1. cubic Cs2NaYI6 in Fm-3m, No. 225: G0W0@r²SCAN (with r²SCAN's spin-orbit coupling added) calculated direct bandgap Eg,dir (G0W0 with SOC) 5.28 eV, lowest direct bandgap relative to the fundamental bandgap (one-shot GW with spin-orbit interaction) 0.00 eV
2. tetragonal PbHg2F4 in P4/nmm, No. 129: G0W0@r²SCAN (with r²SCAN's spin-orbit coupling added) calculated direct bandgap Eg,dir (G0W0 with SOC) 4.40 eV, lowest direct bandgap relative to the fundamental bandgap (one-shot GW with spin-orbit interaction) 0.58 eV
3. orthorhombic lutetium oxychloride (LuOCl) in Pmmn, No. 59: G0W0@r²SCAN (with r²SCAN's spin-orbit coupling added) calculated direct bandgap Eg,dir (G0W0 with SOC) 7.47 eV, lowest direct bandgap relative to the fundamental bandgap (one-shot GW with spin-orbit interaction) 0.35 eV
4. cubic rubidium hexafluorotantalate (RbTaF6) in Fm-3m, No. 225: G0W0@r²SCAN (with r²SCAN's spin-orbit coupling added) calculated direct bandgap Eg,dir (G0W0 with SOC) 11.83 eV, lowest direct bandgap relative to the fundamental bandgap (one-shot GW with spin-orbit interaction) 0.00 eV
5. SrZnCl4 in I41/a: G0W0@r²SCAN (with r²SCAN's spin-orbit coupling added) calculated direct bandgap Eg,dir (G0W0 with SOC) 7.49 eV, lowest direct bandgap relative to the fundamental bandgap (one-shot GW with spin-orbit interaction) 0.00 eV
6. scheelite-type NaIO4 in I41/a: G0W0@r²SCAN (with r²SCAN's spin-orbit coupling added) calculated direct bandgap Eg,dir (G0W0 with SOC) 5.05 eV, lowest direct bandgap relative to the fundamental bandgap (one-shot GW with spin-orbit interaction) 0.01 eV
7. KAgF4 in I4/mcm: G0W0@r²SCAN (with r²SCAN's spin-orbit coupling added) calculated direct bandgap Eg,dir (G0W0 with SOC) 5.93 eV, lowest direct bandgap relative to the fundamental bandgap (one-shot GW with spin-orbit interaction) 0.10 eV
8. hexagonal Sr4OI6 in P6_3mc, No. 186: G0W0@r²SCAN (with r²SCAN's spin-orbit coupling added) calculated direct bandgap Eg,dir (G0W0 with SOC) 5.58 eV, lowest direct bandgap relative to the fundamental bandgap (one-shot GW with spin-orbit interaction) 0.00 eV
9. orthorhombic calcium hafnate (CaHfO3) in Imma, No. 74: G0W0@r²SCAN (with r²SCAN's spin-orbit coupling added) calculated direct bandgap Eg,dir (G0W0 with SOC) 6.37 eV, lowest direct bandgap relative to the fundamental bandgap (one-shot GW with spin-orbit interaction) 0.00 eV
10. RbK4I4Br in I4/m: G0W0@r²SCAN (with r²SCAN's spin-orbit coupling added) calculated direct bandgap Eg,dir (G0W0 with SOC) 6.28 eV, lowest direct bandgap relative to the fundamental bandgap (one-shot GW with spin-orbit interaction) 0.00 eV
11. monoclinic La4O5Se2 in C2/m, No. 12: G0W0@r²SCAN (with r²SCAN's spin-orbit coupling added) calculated direct bandgap Eg,dir (G0W0 with SOC) 2.34 eV, lowest direct bandgap relative to the fundamental bandgap (one-shot GW with spin-orbit interaction) 0.13 eV
12. monoclinic TlAg(NO2)2 in C2/m, No. 12: G0W0@r²SCAN (with r²SCAN's spin-orbit coupling added) calculated direct bandgap Eg,dir (G0W0 with SOC) 3.23 eV, lowest direct bandgap relative to the fundamental bandgap (one-shot GW with spin-orbit interaction) 0.20 eV
13. orthorhombic CsSrBr2Cl in Cmcm, No. 63: G0W0@r²SCAN (with r²SCAN's spin-orbit coupling added) calculated direct bandgap Eg,dir (G0W0 with SOC) 7.52 eV, lowest direct bandgap relative to the fundamental bandgap (one-shot GW with spin-orbit interaction) 0.00 eV
14. triclinic RbSbSe2 in P-1, No. 2: G0W0@r²SCAN (with r²SCAN's spin-orbit coupling added) calculated direct bandgap Eg,dir (G0W0 with SOC) 2.68 eV, lowest direct bandgap relative to the fundamental bandgap (one-shot GW with spin-orbit interaction) 0.07 eV